{"formula": "Ca2ScPt4Al3", "sg": "P-4m2", "case": "Va(Al)[0] center (8-fold site), 30-atom cell, from the pure elements", "xc": "PET-OMAD-S (machine-learned potential)", "defect formation energy [eV]": 2.2}